Calculated properties

compound, case, functional, remark, result
an isolated pair of neutral Pd and Os atoms, "lowest electronic state found, head-on collision, by centre-of-mass energy", scalar-relativistic ωB97M-V, not checked against measurements, internuclear separation at closest approach for E = 300 eV 0.962 Å; internuclear separation at closest approach for E = 1000 eV 0.733 Å; internuclear separation at closest approach for E = 3000 eV 0.539 Å
interstitial O in non-crystalline In-Ga oxide of metal ratio In:Ga = 1:5, "at a site where it rests at charge 0 as a peroxide ion, with O bonded to Ga at 1.97 Å, Ga at 2.01 Å, and O bonded to Ga at 1.92 Å, Ga at 2.02 Å, Fermi level at the conduction band minimum, against ½O2", HSE, "a learned potential made the glass; not checked against measurements, and a related check on crystals missed; a single hole may be bound too weakly; one site in one model", "E_form, charge state -1 0.41 eV"